Computed values

| Formula | Symmetry | System | Functional | Remark | Result |
|---|---|---|---|---|---|
| the gas-phase oxygen transfer RuH2(PF3)3 + N2O → RuH2(O)(PF3)3 + N2 | - | - | PW6B95-D3(BJ)//ωB97X-D3(BJ) | the same calculation in ωB97M-V missed its lab check on activation energies; a far lower saddle may exist | transition-state enthalpy at 298 K (relative to the separated reactants, triplet path, step 1 of 2) 184.3 kJ/mol |
| beta-Si3N4 (0001) (clean surface) | - | N atom (bonded to 2 C and Ta) of intact adsorbed Ta(NtBu)(NEt2)3, surface coverage 0.67 nm⁻² | r2SCAN+rVV10 | the surface is metastable, as it has a lower form | shortest bond length N-C 1.47 Å; longest bond length N-C 1.48 Å; bond length N-Ta 2.03 Å; height above the adsorbate-free surface's top heavy atom 4.2 Å |
| elemental rhodium | #225 | cleavage fracture on a (111) plane decorated with Zr_Rh substitutional defects, 1 Zr per 4 primitive in-plane unit cells (planar density 4.0 × 10¹⁴ cm⁻²), electrically neutral cell, fracture plane between layers initially 2.19 Å apart | r2SCAN meta-GGA | r2SCAN probably overstates the clean faces' magnetism | rigid separation energy (at a rigid opening of 0.25 Å) 0.401 J/m²; rigid separation energy (at a rigid opening of 0.45 Å) 1.011 J/m²; rigid separation energy (at a rigid opening of 0.5 Å) 1.173 J/m²; rigid separation energy (at a rigid opening of 0.65 Å) 1.655 J/m²; rigid separation energy (at a rigid opening of 0.9 Å) 2.383 J/m²; rigid separation energy (at a rigid opening of 1.4 Å) 3.432 J/m² |
| tetragonal rutile tin(IV) oxide | - | Ga-Ta pair (GaSn–TaSn), charge +1, spin 1/2, about Cs symmetry, nucleus: Ga with 5 O at 1.94 to 2.16 Å, part of the defect, 2.16 Å from the atom with the most spin | DD-PBE0 on HSE06 geometries | - | quadrupole coupling eQVzz/h of ⁶⁹Ga 24.2 MHz; net spin on the atom (in its Voronoi cell) -0.007 electrons |
| amorphous In-Zn oxide (In:Zn = 2:1) | - | In atom (with a share of the trapped electrons; neighbours O at 2.09, 2.15, 2.21 and 2.34 Å; nearest metal Zn at 2.93 Å; 2.01 Å from the defect) at an O vacancy (charge 0; the missing O was bonded to 4 In; nearest metals In at 2.0 Å, In at 2.0 Å, In at 2.5 Å, In at 2.6 Å and In at 3.3 Å) | r2SCAN meta-GGA | such values missed their lab check, which had only other elements; a learned potential made the glass; it may ionize in a larger cell; includes a lasting rearrangement of the glass | quadrupole coupling C_Q of ¹¹⁵In 109 MHz; field-gradient asymmetry η 0.51 |
| SiI2CH3* → SiICH3* + I* on C49 TiSi2(021) (Si-terminated, a < c < b setting) | - | - | rev-vdW-DF2 | not checked against measurements | reaction energy (each species adsorbed separately) -0.78 eV |
| gaseous LaBr | - | name: lanthanum monobromide | binary-encounter-Bethe (BEB) theory on G0W0 levels//ωB97X-D3(BJ) | not checked against measurements; a ground state's spin is unsure; spin-contaminated | peak total electron-impact ionization cross section 13.0 Å²; electron energy at the peak of the ionization cross section 47 eV |
| reaction Si2H6* → 2 SiH3* on Ni-terminated δ-Ni2Si(100) (axes b < a < c) precovered with 2.9 CH2CHCH2 per nm² | - | 1.05 nm² surface supercell | harmonic transition-state theory on rev-vdW-DF2 | this method missed its lab check on clean surfaces' barriers; the layer rearranges into a higher form than its reference, and a lower one may exist; only an estimate, as no saddle converged | log10 of the backward rate constant in s⁻¹ (300 °C, per site at unit coverages) 2.7; log10 of the reaction probability per collision from the gas (300 °C, if the layer doesn't block it) 0.0 |
| rhombohedral barium metatitanate | #160 | P substituting for O (PO), chemical potentials referenced to the elemental phases | rev-vdW-DF2 with HSE06 band edges | an unsure finite-size correction; not checked against measurements | formation energy with Fermi level in mid gap 4.91 eV; most stable charge with Fermi level in mid gap 5 e |
| uncoated rutile-phase TiO2(110) | - | ordered monolayer of the thiol C11H24OS (R-SH → RS* + H*, R = 11-hydroxyundecyl, H* on a surface anion), packing density 5.23 molecules/nm², 2 per supercell | rev-vdW-DF2 | this kind of calculation missed its lab check; sensitive to the slab's thickness; not every molecule is bonded to the surface; protons moved, so the layer isn't quite the equation's product | monolayer thickness (from the uncoated surface's top atom to the molecules', not counting H) 15.3 Å |
| monoclinic gallium sesquioxide | - | Be substituting for Ga (BeGa), Ga site with 4 O ligands, mean bond length 1.84 Å, net spin moment 2 μB when the charge is +1 and 1 μB when it is 0 | DD-r2SCAN | the same atoms are lower as another defect; the carrier changes its orbital on the way; such barriers missed their lab check, and real ones can be far lower | Marcus capture barrier (electron capture at charge +1) 1.38 eV |
| indium zinc oxide (amorphous, 1 In per 1 Zn) | - | Zn atom (bonded to 4 O at 1.92 to 2.06 Å), sample 7, generated by quenching, no defect introduced | HSE06 on r2SCAN geometries | such values missed their lab check; a learned potential made the glass | quadrupole coupling C_Q of ⁶⁷Zn 21.6 MHz |
| bixbyite In2O3 | Ia-3 | Tc on In's site, on the In site with 6 O neighbours at a mean 2.18 Å, net spin 2 μB at charge +2 and 3 μB at charge +1, in a metastable form at charge +2 | HISS | the host also self-traps holes; such values missed their lab check | vertical photoionization energy (hole release from charge +2) 2.09 eV |
| magnesium monoxide | - | Ag substituting for Mg (AgMg), charge +2, spin 1/2, about D4h symmetry, nucleus: O with 5 Mg at 2.11 to 2.13 Å and 1 Ag at 2.17 Å, 2.17 Å from the atom with the most spin, mean of 2 alike | HSE06 hybrid DFT | - | net p spin on the atom (in its PAW sphere) 0.214 electrons |
| zinc-blende carborundum | - | Zn substituting for Si (ZnSi), 3C polytype, charge +1, spin 3/2, about Td symmetry, nucleus: Si with 4 C at 1.88 to 1.89 Å, 4.64 Å from the atom with the most spin, mean of 12 alike | HSE06 hybrid DFT | the isotropic part lacks core polarization | isotropic ²⁹Si hyperfine coupling a 0.40 MHz; axial ²⁹Si hyperfine coupling b (A∥ = a + 2b) -0.39 MHz |
| H-covered Ru(0001) (θ = 1 ML, fcc sites) | - | N atom (in C11H24HfN3, which has no bond to the surface; bonded to 2 C and Hf; one of 2 alike) of reacted HfCp(NMe2)3 (turned into C11H24HfN3 (with H from the slab, with no bond to the surface)), surface coverage 0.99 nm⁻² | RPBE ΔSCF on r2SCAN+rVV10 geometries | not checked against measurements; other products may be lower; the hole is probably overscreened in this small cell; a charge-transfer final state, so the main line may lie higher | core-level N 1s binding-energy shift (relative to N bonded to 2 C and Hf in gaseous HfCp(NMe2)3, a mean over 3 such atoms, after adding the adsorbate-free surface's work function) 1.22 eV |